Simulation summary

1. Pb2Sn2S2TeSe (space group Pmm2), +3% biaxial strain in the (001) plane: DFT-PBE volume 31.1 Å³/atom
2. Sn2GeSi2 (space group Imm2), -1.2% uniaxial strain along [100]: GFN1-xTB (tight binding) volume 26.3 Å³/atom